Computed values

RPBE//r2SCAN+rVV10 run on Si(100)-p(2×2) + 8.5 Br/nm², adsorbed on the bare buckled-dimer surface, removal of one surface atom as SiBr4(g), 1.18 nm² slab cell (remark: not checked against measurements; a rebuilt layer, which a real surface needn't reach; an upper bound) finished: energy cost of removal at the easiest site found, with any ligands abstracted from the surface = 0.07 eV
r2SCAN+rVV10 run on bare W(110), reaction Ta(NMe2)5 → Ta(NMe2)4* + NMe2* (Ta(NMe2)5 = pentakis(dimethylamido)tantalum) at a full inhibitor layer of acetylacetone (enol) (bound by Hacac → C5H7O2* + ½ H2; 2.7 per nm²), less one molecule per cell,, 1.48 nm² cell (remark: not checked against measurements) finished: saddle-point energy relative to the isolated reactants = 0.30 eV, activation barrier relative to the adsorbed state = 1.41 eV, ΔETS = ETS(with inhibitor) − ETS(without inhibitor), best site on each surface = 2.85 eV
r2SCAN+rVV10 run on a free-standing (-101) film of 8 cation layers cut from monoclinic (P21/c) ZrO2, with 3 H2O taken up on each face per 35 Å² cell (remark: not checked against measurements; sensitive to the arrangement of H; the k-mesh can miss a band edge) finished: average ionization potential of the two surfaces = 6.46 eV, electron affinity χ (two-surface average) = 2.13 eV, theoretical energy gap (counting any surface states) = 4.33 eV
r2SCAN with semicore states run on amorphous InGaZnO4 cooled from the melt at 270 K/ps, In atom (bonded to 6 O at 2.04 to 2.56 Å), melt-quench model no. 2, without defects (remark: such values missed their lab check, which had only other elements; a learned potential made the glass) finished: ¹¹⁵In nuclear quadrupole coupling constant (C_Q) = -362 MHz
PBEsol + non-self-consistent spin-orbit coupling on rescaled r2SCAN geometries run on MoP (space group P-6m2), free-standing 1.56 nm diameter [0001] nanowire, 42 atoms per repeat, as Mo21P21, 300 K, current along the wire (remark: not checked against measurements; functionals differ widely on its moments; its moments gain little, and may vanish with more k-points; the k-mesh may miscount a channel; run without spin, though it may be magnetic) finished: ballistic conductance = 13.6 G₀, Sharvin conductance per unit area = 0.560 ×10¹⁵ S/m², ballistic conductance per unit area relative to bulk = 0.739, conductivity normalised by its bulk value at the same constant τ = 0.289
harmonic transition-state theory on optB88-vdW//rev-vdW-DF2 run on dissociation of adsorbed HCl into Cl* and H* on Ru(0001) at a Cl precoverage of 7.9 nm⁻², slab cell with a surface area of 1.02 nm² (remark: the same calculation in rev-vdW-DF2 missed its lab check on clean surfaces' barriers) finished: log10 of the forward rate coefficient in s⁻¹ at 200 °C = 7.7, log10 of the forward rate coefficient in s⁻¹ at 300 °C = 8.5, log10 of the forward rate coefficient in s⁻¹ at 400 °C = 9.0, common logarithm of the rate constant of the back reaction in s⁻¹ per site, at 300 °C and unit coverages = 8.7, log10 of the reactive sticking coefficient at 300 °C, neglecting site blocking by the layer = -4.0
r²SCAN run on amorphous InZnO_x (In/Zn = 5/1), O atom (bonded to 4 In; 3.16 Å from the defect) at interstitial H (charge +1; as a hydroxyl; nearest metals In at 2.5 Å, In at 2.6 Å, In at 2.7 Å, In at 2.9 Å and In at 3.0 Å) (remark: such values missed their lab check; a learned potential made the glass; the sign means little, as η is near 1) finished: NQCC C_Q for ¹⁷O = -3.39 MHz, quadrupolar asymmetry = 0.94
r²SCAN run on amorphous oxide with a metal composition of In:Ga:Zn = 2:1:1, Zn atom (bonded to 4 O; 3.98 Å from the defect) at an O vacancy (charge 0; the missing O was bonded to 4 In; nearest metals In at 1.7 Å, In at 1.9 Å, In at 2.4 Å, In at 2.7 Å and In at 3.6 Å) (remark: such values missed their lab check; a learned potential made the glass) finished: nuclear quadrupole coupling constant C_Q of ⁶⁷Zn = 19.2 MHz, quadrupolar asymmetry = 0.64
ωB97M-V//ωB97X-D3(BJ) run on gaseous As2H4, name: diarsane finished: As 4p character of the orbital vacated on vertical ionization = 82 %, As 4s character of the orbital vacated on vertical ionization = 13 %, hole-orbital RMS radius (vertical ionisation) = 2.0 Å
CCSD(T)//ωB97X-D3(BJ) run on gaseous GaHCl2, name: dichlorohydridogallium finished: VIE = 11.73 eV
r2SCAN+rVV10 run on AsEt3 adsorbed on α-cristobalite SiO2(101) with 4.9 single silanols per nm², molecular adsorption, coverage 0.61 nm⁻² finished: deformation energy of the substrate = 0.11 eV, adsorbate preparation energy = 0.02 eV, adsorbate-slab interaction energy, excluding deformation energies = -0.84 eV, non-local van der Waals contribution to the adsorption energy = -0.35 eV
r²SCAN run on amorphous oxide with a metal composition of In:Ga:Zn = 2:2:1, Ga atom (bonded to 5 O; 3.38 Å from the defect) at interstitial H (charge -1; as a hydroxyl; nearest metals Ga at 2.4 Å, In at 2.6 Å, In at 2.7 Å, In at 3.2 Å and In at 3.2 Å) (remark: not checked against measurements; a learned potential made the glass; metals trap two of the electrons, and in HSE06 such forms are almost never as stable as charge +1; includes a lasting rearrangement of the glass; without the cell's charged background, about 0.2 eV higher per unit of positive charge; with the core hole its sign may differ) finished: ΔEB(Ga 1s, initial state) with respect to the pristine-film Ga average = -0.16 eV, change in the atom's initial-state Ga 1s binding energy on introducing the defect = 0.01 eV
B2GP-PLYP-D3(BJ)//ωB97X-D3(BJ) run on gas-phase dissociation GaEt2Cl → GaEt2 + Cl (remark: not checked against measurements) finished: bond cleavage energy at 0 K = 4.70 eV
r2SCAN-D4/SMD//B3LYP-D4 run on Ta-O scission by HO2⁻(aq) (no O-O scission in the anion, Ta2O5 modeled as the cluster TaO(OH)2-OTaO(OH)2), with 3 extra explicit water molecules and 1 M etchant, route where the new group first attaches to the metal (remark: this method missed its lab check; in ωB97M-V/SMD it lies below a neighboring minimum, so is no barrier from that side; includes the metal's uptake of water; the metal may hold too few waters; forms with a further bridge, which can be much lower, were left out) finished: ΔG of TS1 for Ta-O bond formation at 25 °C with respect to the separate reactants = -85.3 kJ mol⁻¹, Gibbs free energy of the second transition state (H transfer) relative to the separated reactants at 25 °C = -112.8 kJ mol⁻¹
r2SCAN+rVV10 run on 4-hydroxypent-3-en-2-one adsorbed on the bare Cu(111) surface, molecular adsorption, coverage 1.14 nm⁻² finished: min. d(O–Cu), adsorbate O to surface Cu = 2.27 Å, largest adsorption-induced change in O-H bond length = -0.020 Å, largest adsorption-induced change in C-O bond length = 0.017 Å
r²SCAN run on wurtzite ZnO with Mg on 66.7% of the cation sites, (0001) film at +1% biaxial strain, one quasi-random Mg32Zn16O48 cell (remark: not checked against measurements) finished: k_t² = 26.1 %
rev-vdW-DF2//r2SCAN+rVV10 run on clean Mo(110), MoO2Cl2 adsorbed on a full inhibitor layer of hexanethiol (bound by HexSH → C6H13* + S* + ½ H2; 2.6 per nm²), in-plane cell area 1.54 nm² (remark: not checked against measurements; the inhibitors move aside, over an unknown barrier) finished: adsorption energy for molecular (undissociated) adsorption, negative if favorable = -2.13 eV
r²SCAN run on hexagonal Ti (titanium) (space group P6_3/mmc), under (10-10)[-12-10] shear, all other stress components relaxed (remark: in r2SCAN the structure is unstable, or nearly so, even before it's strained) finished: small-strain shear modulus = 52 GPa
scalar-relativistic r2SCAN run on N–Zr pair (neutral atoms, isolated), lowest of the calculated electronic states finished: energy difference ΔE between the second-lowest and lowest electronic configurations found at a separation of 1.4 Å = 0.83 eV, energy difference ΔE between the second-lowest and lowest electronic configurations found at a separation of 1.5 Å = 0.83 eV
LDA run on wurtzite AlN doped with 25% Y on the cation sites, zero stress, single Al36Y12N48 SQS, homogeneous polarization switching via the nonpolar h-BN-like phase (remark: not checked against measurements) finished: energy barrier for polarization reversal = 190.7 meV per formula unit, energy of the switched state referenced to the as-built state, dopants staying on the same sites = 10.1 meV per formula unit
HISS run on diamond-cubic germanium (space group Fd-3m), bismuth–vacancy pair (E center), total spin moment of 2 μB in the -1 charge state and 1 μB in the -2 charge state (remark: the spin is unsure; this method missed its lab check) finished: (2-/-) charge transition level above the VBM = 0.60 eV, (2-/-) charge transition level below the CBM = 0.47 eV
HSE06 (partly with r2SCAN force constants) + T-matrix and Boltzmann transport run on wurtzite AlN (space group P63mc), Cl on N's site, neutral, Cl relaxed off the site, 1e20 defects/cm³ (remark: the same calculation in r2SCAN missed its lab check; the change in the bonds probably reaches beyond the atoms calculated) finished: defect contribution to the mean phonon scattering rate at 2 THz = 18 ns⁻¹, defect contribution to the mean phonon scattering rate at 3 THz = 600 ns⁻¹, defect contribution to the mean phonon scattering rate at 4 THz = 140 ns⁻¹, defect contribution to the mean phonon scattering rate at 6 THz = 160 ns⁻¹, defect contribution to the mean phonon scattering rate at 8 THz = 160 ns⁻¹, defect contribution to the mean phonon scattering rate at 12 THz = 190 ns⁻¹
optB88-vdW//rev-vdW-DF2 run on Si-terminated PtSi(011) with an adsorbed Cl atom (axes b < a < c) (remark: the same calculation in rev-vdW-DF2 missed its lab check) finished: adsorption energy, with more negative values meaning stronger binding = -3.79 eV, formation energy with HCl(g) and H2(g) as reference states = -1.58 eV
HSE run on rutile tin(IV) oxide, substitutional zinc on the tin site, energetically preferred configuration in each charge state (remark: not checked against measurements) finished: lowest principal elastic dipole moment at charge -2 and EF = Ev (positive sign: defect expands the lattice) = 1.7 eV, intermediate principal value of the elastic dipole tensor (positive = expansive) for charge state -2, Fermi level at the VBM = 2.6 eV, largest principal value of the elastic dipole tensor in charge state -2 with the Fermi level at the VBM (positive for lattice expansion) = 6.3 eV
r²SCAN run on HfO2 in the tetragonal P42/nmc phase, εxx = εyy = 0% referred to the polar phase's (011) plane, this phase's own lowest-energy orientation (remark: the same calculation in r2SCAN+rVV10 missed its lab check) finished: relative energy with respect to the ferroelectric Pca2_1 film = 85.0 meV per formula unit
r2SCAN+rVV10 run on β-Si3N4(0001) surface terminated with 6.0 NH2 and 6.0 NH per nm², band of the bend of NH bonded to two Si (mixed with the antisymmetric Si-N stretch of NH bonded to two Si; one mode per cell) at the reacting site after the step N-H* + Hf(NEtMe)4 → N-Hf(NEtMe)3* + HNEtMe, 1.5 nm² per periodic cell (remark: the product may have lower forms) finished: relative contribution of the named vibration to the band = 74 %
r2SCAN-D4//ωB97X-D3(BJ) run on gas-phase dissociative ionization e⁻ + AlCl2(OMe) → AlCl2⁺ + OCH3 + 2 e⁻ (remark: not checked against measurements) finished: thermochemical threshold at 0 K = 12.49 eV
r2SCAN+rVV10 run on short-circuited SrRuO3/PbTiO3/SrRuO3 (001) capacitor with a tetragonal P4mm film and RuO2-terminated electrodes, 13-cation-layer film, PbO termination, SrRuO3 (cubic perovskite) strained to the film lattice, abrupt monodomain model (remark: not checked against measurements) finished: principal strain ε_min of the electrode constrained to the film lattice (negative if compressive) = -1.0 %, maximum in-plane principal strain applied to the electrode to match the film (positive for tension) = -1.0 %
HSE run on wurtzite GaN with Zn on 18.8% of the cation sites and compensating vacancies on 6.25% of the N sites, stress-free, one quasi-random Ga39Zn9N45 cell (remark: not checked against measurements) finished: k_t² = 2.3 %
B3LYP-D4/C-PCM run on second transition state in the aqueous cleavage of the Al-O bond of Al(OH)2(H2O)-OSi(OH)3 (a cluster model of a silicate of Al) by H3PO4, 3 further explicit waters, etchant at 1 mol/L, a path on which the metal first binds the new group; at this point: 2 H transfers finished: Al–O distance to the leaving group = 1.744 Å, abs(ν_imag) = 700 cm-1
r²SCAN run on clean Pt(111), one impact of a neutral 4 eV Xe atom, configuration of maximum force on the projectile, approach at 45° from perpendicular, extrapolated incoming path passing two first-layer Pt atoms at 0.70 and 1.57 Å, target temperature 0 K (remark: not checked against measurements; one trajectory, not a mean) finished: E_pot relative to the resting slab plus the isolated projectile = 1.85 eV
PBE0-D4//rev-vdW-DF2 run on solid Hf(C12H20N)(C7H7) (C12H20N has SMILES CC(C)(C)c1ccc(C(C)(C)C)[n-]1, C7H7 has SMILES C1=CC=C[CH-]C=C1), hypothetical P21/c molecular crystal with 4 formula units in the primitive cell, packing taken from the Zr analog (remark: the same calculation in rev-vdW-DF2 missed its lab check on differences between like compounds) finished: E_sub (no ZPE or thermal corrections) = 100.7 kJ mol⁻¹, latent heat of sublimation at 298 K, estimated by subtracting 2RT from the static energy = 95.8 kJ mol⁻¹, van der Waals (D4) contribution to the static-lattice sublimation energy = 112.9 kJ mol⁻¹